DFT results

We ran SOGGA on the (110) surface of intermetallic W₂MoCo₃ (Pmm2, no. 25) (slab thickness = 6.4 Å) and found that its near-Fermi-level density of states (DOS, window half-width ≈ 0.2 eV) is 1.307 states/eV per atom.
We ran WC on plutonium copper silicide (PuCu₂Si₂) (I4/mmm, no. 139) (remark: not the ground state) and found that its near-Fermi-level density of states (DOS, window half-width ≈ 0.2 eV) is 1.596 states/eV per atom, its degree of spin polarisation around EF is 82.98 % and its maximum local spin moment is 4.771 μ_B.
We ran r2SCAN on the (110) surface of intermetallic Ti₃Au₅ (P4/mmm, no. 123) (slab thickness = 4.8 Å) and found that its near-Fermi-level density of states (DOS, window half-width ≈ 0.2 eV) is 0.758 states/eV per atom, its degree of spin polarisation around EF is 6.30 % and its maximum local spin moment is 1.118 μ_B.
When a two-dimensional (2D) nanosheet of tantalum iron telluride (TaFeTe₂) (P3m1, no. 156) (1 monolayer) is calculated with LDA, the near-Fermi-level density of states (DOS, window half-width ≈ 0.2 eV) is 0.750 states/eV per atom, the degree of spin polarisation around EF is -33.22 % and the maximum local spin moment is 0.375 μ_B.
When the (001) surface of uranium manganese phosphide (UMn₄P₂) (P4₂/mnm, no. 136) (slab thickness = 8.9 Å) is calculated with PBEsol (remark: doubtful), the near-Fermi-level density of states (DOS, window half-width ≈ 0.2 eV) is 1.738 states/eV per atom.
We ran HSE06+D3(BJ) on a sheet of NiI3 (R-3) (2 layers) (remark: doubtful: the cells may differ in a second way, such as a distortion that only some of them made, so their differences needn't come from the stated change) and found that its near-Fermi-level density of states (DOS, window half-width ≈ 0.2 eV) is 0.406 states/eV per atom.
When hafnium palladium phosphide (HfPd₂P₂) (P3̄m1, no. 164) is calculated with LDA, the near-Fermi-level density of states (DOS, window half-width ≈ 0.2 eV) is 0.618 states/eV per atom.
We ran r2SCAN on the (001) surface of vanadium trioxide (C2/m, no. 12) (slab thickness = 12.9 Å) and found that its near-Fermi-level density of states (DOS, window half-width ≈ 0.2 eV) is 0.417 states/eV per atom and its degree of spin polarisation around EF is 86.23 %.
When the (010) surface of palladium iridium telluride (PdIrTe₃) (Cmc2₁, no. 36) (slab thickness = 10.4 Å) is calculated with LDA, the near-Fermi-level density of states (DOS, window half-width ≈ 0.2 eV) is 0.686 states/eV per atom.
When intermetallic PdZn₅ (Amm2, no. 38) is calculated with PBEsol, the near-Fermi-level density of states (DOS, window half-width ≈ 0.2 eV) is 0.264 states/eV per atom.
When the (110) surface of intermetallic Nb₅Pt₄Cu (P4/mmm, no. 123) (slab thickness = 7.9 Å) is calculated with HSE06 (remark: doubtful), the near-Fermi-level density of states (DOS, window half-width ≈ 0.2 eV) is 0.734 states/eV per atom.
When the (110) surface of intermetallic Ti₂VSn (P4/mmm, no. 123) (slab thickness = 4.7 Å) is calculated with HSE03, the near-Fermi-level density of states (DOS, window half-width ≈ 0.2 eV) is 0.446 states/eV per atom, the degree of spin polarisation around EF is 1.34 % and the maximum local spin moment is 2.271 μ_B.
When the (010) surface of intermetallic TiMo₃ (Immm, no. 71) (slab thickness = 8.8 Å) is calculated with HSE06, the near-Fermi-level density of states (DOS, window half-width ≈ 0.2 eV) is 0.730 states/eV per atom.
When the (100) surface of Rh3In (I4/mmm) (7.9 Å film) is calculated with r²SCAN+SOC, the near-Fermi-level density of states (DOS, window half-width ≈ 0.2 eV) is 1.163 states/eV per atom.
When the (100) surface of plutonium osmium silicide (PuOs₂Si₂) (I4/mmm, no. 139) (slab thickness = 6.1 Å) is calculated with PBEsol+SOC, the near-Fermi-level density of states (DOS, window half-width ≈ 0.2 eV) is 1.801 states/eV per atom, the maximum local spin moment is 4.731 μ_B and the maximum absolute site-resolved orbital moment m_orb is 2.873 μ_B.
We ran PBEsol on a (110)-oriented film of intermetallic MoRu₂Al (about 8 Å thick, with copper in place of the outermost ruthenium) and found that its near-Fermi-level density of states (DOS, window half-width ≈ 0.2 eV) is 0.681 states/eV per atom.